Computed values

* Cd₇SnS₂Se₆ (No. 99): rev-vdW-DF2 calculated band-gap energy 0.00 eV